Calculations on C40 TaGe2 with PBEsol yield a formation energy of -0.3 eV per atom.